Calculated properties

Au in Fm-3m, no. 225, free-standing [111] nanowire (d = 0.99 nm), periodic cell containing 31 atoms by RPBE on rescaled r²SCAN geometries -> density of states at the Fermi level 0.442 states/(eV atom)
splitting of adsorbed CH2N into adsorbed CH2 and one nitrogen adatom on the silicon-terminated (10-11) plane of hexagonal MoSi2 by harmonic transition-state theory on RPBE//rev-vdW-DF2 -> log₁₀ of the forward rate constant kf (s⁻¹) at 200 °C 4.9, log₁₀ of the forward rate constant kf (s⁻¹) at 300 °C 6.5, log₁₀ of the forward rate constant kf (s⁻¹) at 400 °C 7.5, log10(k_rev/s⁻¹) at 300 °C, per site at unit coverages 2.1
Cu substituting for Sc at the Σ5 (210)[001] symmetric tilt grain boundary in L12 Al3Sc, 0.89 solute atoms/nm² by r2SCAN -> d_min(Cu-Al) 2.50 Å, d_min(Cu-Sc) 2.76 Å, additional expansion perpendicular to the boundary plane vs. the clean boundary -0.02 Å
bixbyite In2O3 in Ia-3, Cr on In's site, charge +1, spin 1, on the In site with 6 O at a mean 2.19 Å, about C2 symmetry, nucleus: In with 6 O at 2.11 to 2.26 Å, 3.83 Å from the atom with the most spin, mean of 2 alike by r²SCAN on HSE06 geometries (remark: the isotropic part lacks core polarization) -> indium-115 isotropic HFC constant 18.2 MHz, axial component of the ¹¹⁵In hyperfine tensor, (A∥ − a_iso)/2 -0.50 MHz
Be and Ti co-doped wurtzite AlN (16.7% and 16.7% of cation sites, respectively), no applied stress, one SQS realization with cell contents Al32Be8Ti8N48 by r²SCAN+rVV10 (remark: this method missed its lab check) -> thickness coupling coefficient kt² 13.9 %
gas-phase reaction Ru(acnac)2 → Ru(acnac) + acnac, acnac: 4-methylamino-3-penten-2-onato by ωB97M-V//PBE0-D3(BJ) (remark: not checked against measurements) -> bond dissociation enthalpy at 298 K 431.6 kJ mol⁻¹, ΔGr at 298 K and 1 bar 363 kJ mol⁻¹, ΔGr at 500 K and 1 bar 315 kJ mol⁻¹, ΔGr at 700 K and 1 bar 267 kJ mol⁻¹
gas-phase dissociative ionization e⁻ + MoCp(CO)(NO) → MoCp(NO)⁺ + CO + 2 e⁻ by ωB97M-V//ωB97X-D3(BJ) (remark: not checked against measurements; the double hybrid and the other functionals disagree; spin-contaminated) -> reaction threshold energy from thermochemistry at 0 K 8.32 eV
InGaZnO4 in the amorphous state, O atom (bonded to 1 In and 3 Zn; 2.56 Å from the defect) at interstitial H (charge -1; as H on metal; nearest metals Zn at 1.8 Å, Ga at 1.8 Å, In at 2.1 Å, In at 2.7 Å and Zn at 3.1 Å) by r2SCAN (remark: such values missed their lab check; a learned potential made the glass; usually not the lowest form at this charge; the sign means little, as η is near 1) -> ¹⁷O quadrupolar coupling constant C_Q 2.07 MHz, electric field gradient asymmetry parameter 0.97
the gas-phase dissociation CF3SF5 → SF5CF2 + F, parent molecule: trifluoromethylsulfur pentafluoride by PBE0-D3(BJ)//ωB97X-D3(BJ) (remark: not checked against measurements) -> BDE at 0 K 5.07 eV
wurtzite-type Ga0.75Sc0.25N with yttrium substituted on 12.5% of the cation sites, 0 GPa, one Ga30Sc12Y6N48 quasirandom supercell, lowest of the unconstrained ferroelectric switching paths found, 48 formula units by HSE06 on r²SCAN+rVV10 geometries (remark: not checked against measurements) -> polarisation switching barrier 63.4 meV per formula unit
La/Nb co-substituted Pca2₁ ZrO2 (La on 6.25% of cation sites, Nb on 6.25% of cation sites), no applied stress, one SQS realization with cell contents Zr28La2Nb2O64 by r2SCAN -> one third of the trace of the static dielectric tensor at fixed strain 28.8, long-axis (a) static dielectric constant, strain-clamped 23.5, static dielectric tensor component ε22 at constant strain 31.4, ε33^S (static, polar axis c) 31.6
Hacac adsorbed on Ru/Si-terminated CsCl-type RuSi(110), Hacac: acetylacetone (enol) by optB88-vdW//rev-vdW-DF2 (remark: the same calculation in rev-vdW-DF2 missed its lab check on binding energies) -> adsorption free energy in the harmonic approximation at 200 °C and 10 Pa 0.57 eV, adsorption free energy in the harmonic approximation at 300 °C and 10 Pa 0.88 eV, adsorption free energy in the harmonic approximation at 400 °C and 10 Pa 1.19 eV
Li + Kr system (two neutral atoms in free space), pair energy minus the sum of the isolated-atom energies, lowest state found by scalar-relativistic MP2 (remark: not checked against measurements) -> E_int at R = 0.8 Å 69.75 eV, E_int at R = 0.9 Å 48.62 eV, E_int at R = 1 Å 34.34 eV, E_int at R = 1.1 Å 24.18 eV, E_int at R = 1.2 Å 16.88 eV, E_int at R = 1.3 Å 11.69 eV
gas-phase reaction CH3CH2SH + SiH(OSiH3)3 → H2 + Si(OSiH3)3(SCH2CH3), second reactant: a molecular model of a hydride; surface modeled: silica by transition-state theory with Eckart tunneling on PW6B95-D3(BJ)//ωB97X-D3(BJ) (remark: not checked against measurements) -> log10 of the high-pressure-limit rate constant (cm³ molecule⁻¹ s⁻¹) at 100 °C -40.9, log10 of the high-pressure-limit rate constant (cm³ molecule⁻¹ s⁻¹) at 200 °C -35.7, log10 of the high-pressure-limit rate constant (cm³ molecule⁻¹ s⁻¹) at 300 °C -32.3, log10 of the high-pressure-limit rate constant (cm³ molecule⁻¹ s⁻¹) at 400 °C -29.8
LiIr in P-6m2, no. 187, single-crystalline, (11-20) top surface, in-plane current with I ⟂ [0001], specularity parameter p = 0 at all surfaces by r²SCAN + a Boltzmann size-effect model (remark: not checked against measurements; its bulk resistivity comes from a calculation that missed its lab check) -> electrical resistivity at T = 295 K for a square cross-section interconnect line with 5 nm width 13.7 μΩ·cm, electrical resistivity at T = 295 K for a square cross-section interconnect line with 10 nm width 9.93 μΩ·cm, electrical resistivity at T = 295 K for a square cross-section interconnect line with 20 nm width 8.05 μΩ·cm
electron attachment to an isolated Ta(NH2)4 molecule with dissociation into neutral Ta(NH2)3 and the NH2⁻ anion by PBE0-D3(BJ)//ωB97X-D3(BJ) (remark: not checked against measurements) -> reaction threshold energy from thermochemistry at 0 K 3.46 eV